Computed values

ωB97M-V//r2SCAN+rVV10 gives the reaction O-HfCl3* + H2O → O-HfCl2(OH)* + HCl (co-reactant's ligand exchange; following O-H* + HfCl4 → O-HfCl3* + HCl; the grafted Hf is bonded to one O and one OH of the surface) on amorphous HfO2 with 6.7×10¹⁴ OH/cm² (1.19 nm² cell) (remark: not checked against measurements; one patch of a glass that a learned potential made) an adsorption energy before reaction (negative if bound) of -0.94 eV, a reaction energy (from the separated reactants to the separated products) of 0.40 eV, a reaction energy (from the separated reactants to the separated products, at the best site found) of -0.02 eV, a reaction energy (from the separated reactants to the adsorbed products, before desorption) of 0.03 eV and a desorption energy of the gaseous product of 0.37 eV.
HSE06 on r2SCAN+rVV10 geometries gives a free-standing (001) film of 6 cation layers cut from tetragonal (P42/nmc) ZrO2 (indexed on a 3.6 × 3.6 × 5.2 Å cell, with 2 H2O taken up on each face per 26 Å² cell) (remark: the same calculation in r2SCAN+rVV10 missed its lab check; the film left that phase as it relaxed, and what it became depends on the search) an energy change from the bare film (per H2O taken up, negative if favorable) of -1.233 eV.